{"formula": "SrPd4Ag", "sg": "F-43m", "case": "Ba substituting for Sr, 1 in 4", "xc": "SevenNet-l3i5 (machine-learned potential)", "substitutional energy [eV]": 0.41}